Calculated properties

Ni-Ga-Sn compound Ni₂Ga₂Sn (P-3m1) | r2SCAN meta-GGA | density of states within about 0.2 eV of the Fermi level: 0.242 states/eV per atom
Nb-Ta compound NbTa₃ (P4₂/mmc), using the NbW₃ cell parameters | r2SCAN+SOC | density of states within about 0.2 eV of the Fermi level: 1.038 states/eV per atom
Y-Zn-In compound Y₂ZnIn (P4/mmm), +2.4% [001] uniaxial strain, lateral dimensions fixed | WC | density of states within about 0.2 eV of the Fermi level: 0.766 states/eV per atom | mean Fermi velocity: 3.206 10⁵ m/s
Ca-Au-Al compound CaAu₂Al (P6₃/mmc) | HISS+SOC | density of states within about 0.2 eV of the Fermi level: 0.315 states/eV per atom